Q: What does PBEsol give for the (11-20) face of CoNiRu2 (#166) (5.2 Å slab)?
A: The density of states within about 0.2 eV of the Fermi level is 1.597 states/eV per atom, the spin polarisation near the Fermi level is 0.82 % and the largest spin moment on one atom is 1.585 μB.

Q: What does mBEEF give for CuLa2Mg4Pt (#38)?
A: The density of states within about 0.2 eV of the Fermi level is 0.545 states/eV per atom.